DFT results

formula; symmetry; functional; remark; magnetic moment [μB/atom]
ScCu2Si2; I4/mmm; DFT (r2SCAN); -; 0.0
triclinic Bi8CuIn3Nb4O28; P1; DFT (r2SCAN); the magnetic order is undecided; 0.0
trigonal Gd2NCl2; P-3m1; r²SCAN+rVV10; the magnetic order is undecided; 2.9
triclinic Tm13In2; P-1; DFT (r2SCAN); "4f moments left out; the magnetic order is undecided"; 0.0